Formula, Space group, Case, Functional, Result
L12 Pd₃Sn, Pm3̄m, "Ga-on-Pd substitution, 1 in 24", MACE-MPA-0+D3(BJ) (machine-learned potential), substitution energy E_sub -0.01 eV
La3Y2Sn3, P63/mcm, "Bi substituting for Sn, 1 in 12", DFT (r2SCAN), a-axis lattice constant 9.324 Å; lattice constant c 6.820 Å; mean dopant–neighbour distance over the 11 closest atoms 3.513 Å; relative change in mean atomic volume 0.107 %
cubic PdHg (001), P2₁3, 13.0 Å film, WC, electron work function 3.73 eV
monoclinic V₄SiSb₂, C2/c, "Ge-on-Si substitution, 1 in 4", vdW-DF2, density of states N(E) averaged over approximately EF ± 0.4 eV 0.864 states/eV per atom